MgV2Ni9 (P4/mmm) by DFT (r2SCAN) -> V_zz at the Mg nucleus 0.10 ×10²¹ V/m², magnesium electric field gradient (EFG) asymmetry parameter 0.00, absolute value of eQV_zz/h at the magnesium nucleus 0.504 MHz, highest Mg NQR frequency 0.151 MHz, V_zz at the V nucleus 0.42 ×10²¹ V/m², vanadium electric field gradient (EFG) asymmetry parameter 0.00
Sr2CrZrO6 (I4/m) by r2SCAN+U -> energy above the convex hull 25 meV atom⁻¹, ρ_calc 5.51 g/cm³
CoSbAs (Pmn21) by DFT (r2SCAN) -> 3d orbital population per Co atom (occupied states) 8.0, E_F-referenced center of mass of the occupied Co 3d partial DOS -1.78 eV, 5s orbital population per Sb atom (occupied states) 1.7, E_F-referenced center of mass of the occupied Sb 5s partial DOS -9.43 eV, 5p orbital population per Sb atom (occupied states) 3.2, E_F-referenced center of mass of the occupied Sb 5p partial DOS -3.52 eV
Sc3AuO (P4/mbm) by DFT (r2SCAN) -> G-modulus 77.3 GPa, Young modulus 192 GPa, transverse contraction ratio 0.24, ρ_calc 6.98 g/cm³, bulk modulus under hydrostatic loading 126 GPa, elastic anisotropy index Aᵁ 0.04